Ta2Co [I4/mcm], r2SCAN structure | DFT (r2SCAN) | ρ₀λ product along a (constant mean free path approximation): 12.3 ×10⁻¹⁶ Ω m² | ρ₀λ product along c (constant mean free path approximation): 12.5 ×10⁻¹⁶ Ω m² | resistivity-mean free path product ρλ in the constant-λ approximation (from the orientationally averaged conductivity): 12.4 ×10⁻¹⁶ Ω m²
interstitial H in amorphous In-Ga-Zn oxide (In:Ga:Zn = 4:1:1), mean over 3 sites with 2 In + 1 Ga around the hydroxyl's O, Fermi level at the conduction band minimum, against ½H2 | hybrid DFT (HSE06) (remark: a learned potential made the glass; not checked against measurements) | defect formation energy, q = +1: -0.92 eV